formula	symmetry	system	theory	total energy minus that of the P-3m1 configuration in which 0% of pairs are unlike [meV per atom]
TiTaAlC	P-3m1	P-3m1 order with 17% unlike pairs	MACE-MPA-0 (machine-learned potential)	-4.399